* Nb<sub>6</sub>CuP<sub>2</sub> (niobium copper phosphide) (P-62m): TM V/N 16 Å^3/atom
* BaIr<sub>2</sub>B<sub>2</sub> (barium iridium boride) (I4/mmm): PBEsol V/N 17 Å^3/atom